Calculations on the recoil ejection of GeH from the surface of Ge(100)-(2×1) surface with all dimers doubly occupied by H (one per dimer atom) (θ = 25° from the outward normal, φ random over open azimuths, GeH kicked as a whole, 3 Ge-Ge surface bonds, Ge 1.45 Å beneath the highest atom, 1.28 nm² cell, T = 0 K) with DFT (r2SCAN) yield a mean length of its Ge-Ge bonds to the surface (before the kick) of 2.47 Å, a Ge-H bond length within the group (before the kick) of 1.55 Å and a total Bader charge of the group (before the kick) of 0.00 e.
Calculations on the recoil ejection of GeCl from the surface of Si0.5Ge0.5(100)-(2×1), with one H on each dimer atom, then modified (H replaced by Cl: 4.9 per nm²) (kick along the outward normal to the group GeCl as a whole, which has 2 Ge-Ge and 1 Ge-Si bonds to the surface and whose Ge lies 2.06 Å below the highest atom, 1.22 nm² cell at 0 K) with DFT (r2SCAN) yield a mean length of its Ge-Ge bonds to the surface (before the kick) of 2.45 Å, a length of its Ge-Si bond to the surface (before the kick) of 2.47 Å, a Ge-Cl bond length within the group (before the kick) of 2.17 Å and a total Bader charge of the group (before the kick) of -0.13 e.